Q: What does PET-OMat-S+D3(BJ) (machine-learned potential) give for HfZrS3Se (space group Pm) (+2% uniaxial strain along [001], other dimensions held) (remark: without LO-TO splitting)?
A: The highest zone-center phonon is 314 cm⁻¹.

Task: estimate the PBEsol result for D03 AlFe3 (biaxial ε∥ = +1%, (001) plane) (remark: without LO-TO splitting).
Answer: highest zone-center phonon 366 cm⁻¹

Task: estimate the PBEsol result for Al2Ga3Sb5 (space group No. 160) (remark: without LO-TO splitting).
Answer: highest zone-center phonon 323 cm⁻¹

Task: estimate the r2SCAN result for ScAuCs2H6 (space group No. 8) (remark: without LO-TO splitting).
Answer: highest zone-center phonon 1969 cm⁻¹

Task: estimate the HSE06 result for IrSi2 (space group No. 58) (remark: without LO-TO splitting).
Answer: highest zone-center phonon 482 cm⁻¹

Task: estimate the PBEsol result for AgSbS (space group No. 12) (pressurized to 6 GPa) (remark: without LO-TO splitting).
Answer: highest zone-center phonon 271 cm⁻¹

Q: What does r2SCAN+D3(BJ)-ATM give for Mg5S4Te (space group No. 119) (remark: without LO-TO splitting)?
A: The highest zone-center phonon is 394 cm⁻¹.

Q: What does r2SCAN give for K2GeClBr3 (space group No. 71) (fixed Rb2GeClBr3 cell) (remark: without LO-TO splitting)?
A: The highest zone-center phonon is 121 cm⁻¹.

Q: What does PBEsol give for ZnSr2Se2F2 (space group No. 115) (fixed Sr2ZnTe2F2 cell) (remark: without LO-TO splitting)?
A: The highest zone-center phonon is 260 cm⁻¹.

Task: estimate the PBEsol result for LuKSe2 (space group No. 164) (biaxial ε∥ = -1%, (10-10) plane) (remark: without LO-TO splitting).
Answer: highest zone-center phonon 184 cm⁻¹

Task: estimate the PBEsol result for In7As4Sb3 (space group No. 160) (remark: without LO-TO splitting).
Answer: highest zone-center phonon 208 cm⁻¹

Task: estimate the r2SCAN result for Rh2MoMg (space group No. 123) (remark: without LO-TO splitting).
Answer: highest zone-center phonon 295 cm⁻¹

Task: estimate the HSE06 result for ScInPbBr6 (space group P312) (remark: without LO-TO splitting).
Answer: highest zone-center phonon 225 cm⁻¹

Task: estimate the r2SCAN result for Si2CGe (space group P63mc) (remark: without LO-TO splitting).
Answer: highest zone-center phonon 746 cm⁻¹

Task: estimate the PBEsol result for AlMo2NbC2 (space group No. 194) (remark: without LO-TO splitting).
Answer: highest zone-center phonon 699 cm⁻¹

Q: What does r2SCAN give for CsK2OBr (space group No. 123) (remark: without LO-TO splitting)?
A: The highest zone-center phonon is 226 cm⁻¹.

Task: estimate the HSE06 result for Ni2AuCd (space group P4/mmm) (remark: without LO-TO splitting).
Answer: highest zone-center phonon 218 cm⁻¹

Task: estimate the r2SCAN result for ScLuGe2O7 (space group No. 5) (remark: without LO-TO splitting).
Answer: highest zone-center phonon 949 cm⁻¹

Task: estimate the PET-OMat-S (machine-learned potential) result for Pt2Ir2Ca4C3N (space group No. 69) (fixed Sr4Ir2Pt2C3N cell) (remark: without LO-TO splitting).
Answer: highest zone-center phonon 923 cm⁻¹

Q: What does PBEsol give for PtSn2HfS8 (space group No. 12) (remark: without LO-TO splitting)?
A: The highest zone-center phonon is 331 cm⁻¹.

Q: What does PET-OMat-S (machine-learned potential) give for GaNi2Y2 (space group No. 71) (ε_biax = +1.5% in the (001) plane, all other strains zero) (remark: without LO-TO splitting)?
A: The highest zone-center phonon is 182 cm⁻¹.

Task: estimate the PBEsol result for Zn2IrTi (space group No. 216) (remark: without LO-TO splitting).
Answer: highest zone-center phonon 257 cm⁻¹

Task: estimate the PBEsol result for RuSrO3 (space group No. 140) (-1% axial strain in the [001] direction) (remark: without LO-TO splitting).
Answer: highest zone-center phonon 699 cm⁻¹

Q: What does WC give for Mg2CaP2O8 (space group No. 147) (remark: without LO-TO splitting)?
A: The highest zone-center phonon is 1170 cm⁻¹.